DFT results

Calculations on the reaction [C4H9S]* + Ru(EtCp)2 → EtCp* + [C4H9S]Ru(EtCp) (Ru(EtCp)2 = bis(ethylcyclopentadienyl)ruthenium) at a full inhibitor layer of butanethiol (bound by BuSH → C4H9S* + ½ H2; 6.1 per nm²), less one molecule per cell, on Cu (111), bare (1.48 nm² supercell) with r2SCAN+rVV10 (remark: an inhibitor lifts off the surface, over an unknown barrier; an unconfirmed saddle; includes a rearrangement of the surface) yield an atoms-in-molecules (AIM) charge of the reacting Cu atom at the transition state of 0.09 e, an atoms-in-molecules (AIM) charge of the reacting S atom at the transition state of -0.38 e and an atoms-in-molecules (AIM) charge of the reacting Ru atom at the transition state of 0.73 e.